Q: What does r2SCAN molecular dynamics give for one impact of a neutral 25 eV Ne atom on self-supported h-BN sheet one atomic layer thick (incident along the normal, aimed at a point 0.1 Å from the highest B atom, on a line that passes 0.10 Å from B at the top and 1.38 Å from N at the top, slab at 0 K) (remark: not checked against measurements; one trajectory, not a mean)?
A: The final translational energy E_f of scattered Ne is 1.72 eV, the fraction of incident energy retained by the reflected Ne is 6.9 %, the exit angle of the scattered Ne from the surface normal is 4 ° and the scattering angle of reflected Ne relative to the incident direction is 176 °.